First-principles data

Crystal  Symmetry  System  Method  Remark  E_form [eV]
zinc chromite  No. 141  neutral Zn vacancy, 28-atom cell, from the pure elements  r²SCAN  doubtful  4.37
Ni2HfSi2  No. 139  neutral Hf vacancy, 25-atom cell, from the pure elements  r²SCAN  -  3.95
LaTe3  -  neutral Te vacancy (4-fold site) in a sheet, 32-atom cell, Te-rich  r²SCAN  doubtful: it includes the strain energy of another functional's geometry  0.52
ZrHf2S5Te  No. 156  neutral Te vacancy, 36-atom cell, from the pure elements  PET-OMat-S (machine-learned potential)  doubtful: it includes the strain energy of another functional's geometry  1.98
Mo3TaS6Te2  No. 187  neutral S vacancy (site 2 of 3), 36-atom cell, from the pure elements  PBE+D3(BJ)  -  3.28
cubic tungstia  -  neutral Li at an interstitial site, 32-atom cell, W-rich  GGA-PBEsol  doubtful  -3.17
Ga5Al3N8  P3m1  neutral Al-on-Ga antisite (site 5 of 5), 48-atom cell, from the pure elements  GGA-PBE  -  -1.87
BiSbSeTe2  No. 8  neutral native Bi interstitial, 30-atom cell, from the pure elements  PBE+D3(BJ)  -  1.93
Co2Ta4N  No. 227  neutral Co vacancy, 28-atom cell, from the pure elements  r²SCAN  doubtful: it includes the strain energy of another functional's geometry  2.03
Al4CuNiW2  No. 123  neutral Ni antisite on the Cu site, 32-atom cell, from the pure elements  GGA-PBEsol  -  -0.42
boron thiophosphate  No. 23  neutral P antisite on the S site, under +2.4% of biaxial strain in the (001) plane, 36-atom cell, from the pure elements  MACE-MPA-0+D3(BJ) (machine-learned potential)  -  1.61
CSi3  P3m1  neutral Si vacancy (next to 3 C), 36-atom cell, Si-rich  GGA-PBEsol  -  -1.15
SnHf2GeO8  No. 71  neutral O vacancy (next to 1 Ge, 1 Hf and 1 Sn), 36-atom cell, from the pure elements  GGA-PBEsol  -  4.31
Al4GaInN6  No. 156  neutral In antisite on the Al site (site 1 of 4), 36-atom cell, from the pure elements  GGA-PBEsol  -  3.13
HfZrCN  P4/mmm  neutral N vacancy, 32-atom cell, from the pure elements  GGA-PBEsol  -  3.76
elemental selenium  No. 152  neutral native Se interstitial, 27-atom cell, from the pure elements  revPBE  doubtful: it includes the strain energy of another functional's geometry  3.09
half-Heusler ScPtSb  F-43m  neutral Sc vacancy, 24-atom cell, from the pure elements  SevenNet-0 (machine-learned potential)  -  3.06
AlGa3Sb2As2  No. 25  neutral Ga vacancy (site 2 of 4), 32-atom cell, from the pure elements  PET-OMat-S (machine-learned potential)  -  1.82
ZnMgO2  No. 166  neutral Li at an interstitial site, 28-atom cell, from the pure elements  GGA-PBE  -  2.57
B6P  R-3m  neutral P vacancy, 28-atom cell, P-rich  SevenNet-l3i5+D3(BJ) (machine-learned potential)  -  6.34
GaAlIn2As3Sb  No. 6  neutral As antisite on the In site (next to 2 As and 2 Sb), 32-atom cell, from the pure elements  PBE+D4  doubtful: it includes the strain energy of another functional's geometry  1.09
Mo5W3  No. 12  neutral Mo antisite on the W site (next to 4 Mo and 4 W), 32-atom cell, Mo-rich  MACE-MPA-0 (machine-learned potential)  -  0.01
Ti3Hf3C2N4  No. 8  neutral C vacancy (next to 4 Hf and 2 Ti), 36-atom cell, from the pure elements  r²SCAN  -  1.96
lithium indium ditelluride  No. 156  neutral In antisite on the Te site (next to 3 In and 1 Li), 36-atom cell, from the pure elements  LAK  doubtful: it includes the strain energy of another functional's geometry  2.11